Calculations on H2 adsorbed on amorphous Ta2O5 with 4.7 OH per nm², carrying the product of Ru(PhEt)(Et-chd) → RuC8H12* + C8H10* (and then C8H10 leaves to the gas) (1.27 nm² cell) with HSE06-D3(BJ)//r²SCAN+rVV10 (remark: not checked against measurements; includes a rearrangement of the surface; one patch of a glass that a learned potential made; the precursor's own reaction is doubtful; the slab has a lower form) yield an energy of molecular adsorption, with negative values meaning bound of -0.34 eV. With optB88-vdW//r²SCAN+rVV10, we obtain for bis(diethylamino)silane adsorbed on a full inhibitor layer of butanethiol (bound by BuSH → C4H9S* + ½ H2; 6.1 per nm²) on W (110), bare (1.48 nm² cell) (remark: not checked against measurements) an energy of molecular adsorption, with negative values meaning bound of -0.66 eV. Calculations on H2 adsorbed on a full inhibitor layer of 2,2,6,6-tetramethyl-3,5-heptanedione (enol) (bound by Hthd → C11H19O2* + ½ H2; 1.3 per nm²) on Mo (110), bare (1.54 nm² cell) with rev-vdW-DF2//r²SCAN+rVV10 (remark: r2SCAN+rVV10 missed its lab check on layers' densities and losses; a bond of the adsorbed molecule is much longer than in the gas) yield an energy of molecular adsorption, with negative values meaning bound of -0.36 eV. With optB88-vdW//r²SCAN+rVV10, we obtain for dicobalt hexacarbonyl tert-butylacetylene adsorbed on a full inhibitor layer of (dimethylamino)trimethylsilane (bound by SiMe3(NMe2) + H* → SiC3H9* + C2H7N; 0.7 per nm²) on methylated amorphous SiO<sub>2</sub> as a model for SiOCH, with 2.8 Si–CH<sub>3</sub> nm⁻² and 1.4 OH nm⁻² (1.45 nm² cell) (remark: not checked against measurements; one patch of a glass that a learned potential made; the slab may have a lower form) an energy of molecular adsorption, with negative values meaning bound of -1.04 eV. Calculations on MoO2Cl2 adsorbed on a full inhibitor layer of (dimethylamino)trimethylsilane (bound by SiMe3(NMe2) + H* → SiC3H9* + C2H7N; 3.3 per nm²), less one molecule per cell, on Si<sub>0.5</sub>Ge<sub>0.5</sub>(100) with Si-OH and Ge-H on every dimer, zigzagging between the two sides of the row (1.22 nm² cell) with rev-vdW-DF2//r²SCAN+rVV10 (remark: not checked against measurements; one random arrangement of the alloy) yield an energy of molecular adsorption, with negative values meaning bound of -0.66 eV. With ωB97M-V//r²SCAN+rVV10, we obtain for bis(cyclopentadienyl)dihydridomolybdenum adsorbed on amorphous HfO<sub>2</sub> with 6.7×10¹⁴ OH/cm² (1.19 nm² cell) (remark: not checked against measurements; one patch of a glass that a learned potential made) an energy of molecular adsorption, with negative values meaning bound of -1.53 eV. With optB88-vdW//r²SCAN+rVV10, we obtain for HfCl4 adsorbed on a full inhibitor layer of pyridine (bound by pyridine → pyridine*; 1.9 per nm²) on disordered RuO2 layer on Ru(0001), with 3.8 OH per nm² (a model of ruthenium's native oxide) (1.57 nm² cell) (remark: not checked against measurements; its electronic state is in doubt; one patch of a glass that a learned potential made; the reference layer relaxed to a lower form) an energy of molecular adsorption, with negative values meaning bound of -2.78 eV. Calculations on H2 adsorbed on hydroxylated monoclinic ZrO2(-111), with 4.5 bridging OH per nm², carrying the product of O-H* + MoCp2H2 → O-MoH2(C5H5)* + CpH (1.33 nm² cell) with ωB97M-V//r²SCAN+rVV10 (remark: not checked against measurements) yield an energy of molecular adsorption, with negative values meaning bound of -0.19 eV. With RPBE//r²SCAN+rVV10, we obtain for H2O adsorbed on a full inhibitor layer of methanethiol (bound by MeSH → CH3S* + ½ H2; 6.3 per nm²) on Ru (0001), bare (1.57 nm² cell) (remark: r2SCAN+rVV10 missed its lab check on layers' densities and losses) an energy of molecular adsorption, with negative values meaning bound of -0.02 eV. With r²SCAN+rVV10, we obtain for H2O adsorbed on a full inhibitor layer of butylphosphonic acid (bound by BuPO3H2 → PC4H10O3* + H*; 3.8 per nm²) on clean (001) surface of C54-TiSi<sub>2</sub> (1.57 nm² cell) (remark: this method missed its lab check on layers' densities and losses; includes a rearrangement of the surface; the slab has a lower form) an energy of molecular adsorption, with negative values meaning bound of -0.93 eV. Calculations on MoO2Cl2 adsorbed on a full inhibitor layer of octylphosphonic acid (bound by OctPO3H2 → PC8H18O3* + ½ H2; 5.0 per nm²) on bare TiN(100) (1.78 nm² cell) with r²SCAN+rVV10 (remark: not checked against measurements) yield an energy of molecular adsorption, with negative values meaning bound of -0.58 eV. Calculations on dimethylbis(methylcyclopentadienyl)hafnium adsorbed on a full inhibitor layer of aniline (bound by aniline → C6H6N* + ½ H2; 5.4 per nm²), less one molecule per cell, on Cu (111), bare (1.48 nm² cell) with optB88-vdW//r²SCAN+rVV10 (remark: not checked against measurements) yield an energy of molecular adsorption, with negative values meaning bound of -0.88 eV. With HSE06-D3(BJ)//r²SCAN+rVV10, we obtain for tricarbonyl(trimethylenemethane)ruthenium adsorbed on a full inhibitor layer of 3-hexyne (bound by hexyne + H* → C6H11*; 2.7 per nm²) on amorphous WO3 with 4.1 OH per nm² (a model of tungsten's native oxide) (1.46 nm² cell) (remark: not checked against measurements; one patch of a glass that a learned potential made) an energy of molecular adsorption, with negative values meaning bound of -0.69 eV. With rev-vdW-DF2//r²SCAN+rVV10, we obtain for bis(ethylbenzene)molybdenum adsorbed on fully H-covered 4H-SiC(0001) with one adatom on each top Si site (0.98 nm² cell) (remark: not checked against measurements; a structure isn't fully relaxed; crowded by its periodic images; on the hexagonally stacked one of this polytype's two terraces) an energy of molecular adsorption, with negative values meaning bound of -0.74 eV. Calculations on H2 adsorbed on wurtzite CoO(0001) with 5.7 bridging OH per nm² (a model of cobalt's native oxide), carrying the product of MoO2Cl2 → MoO2Cl* + Cl* (1.40 nm² cell) with HSE06-D3(BJ)//r²SCAN+rVV10 (remark: not checked against measurements) yield an energy of molecular adsorption, with negative values meaning bound of 0.15 eV. Calculations on (cyclopentadienyl)indium adsorbed on a full inhibitor layer of aniline (bound by aniline + OH* → C6H6N* + H2O; 4.5 per nm²) on amorphous Al2O3 with 7.2 OH per nm² (1.11 nm² cell) with optB88-vdW//r²SCAN+rVV10 (remark: not checked against measurements; one patch of a glass that a learned potential made; the slab has a lower form) yield an energy of molecular adsorption, with negative values meaning bound of -0.44 eV.